DFT results

Crystal	Symmetry	Case	Method	Remark	Result
Nb1 W1	P2₁/m	-	PBEsol	-	DOS within ~0.4 eV of EF 0.698 states/eV per atom; ω_max(Γ) of the simulation cell 269.3 cm-1
Ir2 O8 Ta1 V1	Immm	(001) in-plane biaxial strain of +1%, no out-of-plane cell relaxation	AM05	-	DOS within ~0.4 eV of EF 0.426 states/eV per atom; spin polarisation of the electronic states near the Fermi level 31.30 %; highest spin magnetic moment among all atomic sites 1.084 μB
Hf2NbIn	Cmmm	-	HSEsol	-	DOS within ~0.4 eV of EF 0.724 states/eV per atom
C5 Ta6	C2/m	+1% biaxial strain parallel to (001)	BEEF-vdW	-	DOS within ~0.4 eV of EF 0.329 states/eV per atom; energy relative to the unstrained structure 3.766 meV/atom; ⟨σ∥⟩ (tension positive) 4.930 GPa
Ca1 Pt3 Y2	P4/mmm	-	revTPSS	-	DOS within ~0.4 eV of EF 0.468 states/eV per atom
Al3 Pt1 Ru2	P2/m	-	PBEsol	-	DOS within ~0.4 eV of EF 0.369 states/eV per atom
Al1 Ga2 Y6 Zn3	Immm	-	MS1	-	DOS within ~0.4 eV of EF 0.589 states/eV per atom
Hf1 In6 Sc4 Ti1	I4/mmm	-	r2SCAN	doubtful: two programs disagree under PBEsol	DOS within ~0.4 eV of EF 0.579 states/eV per atom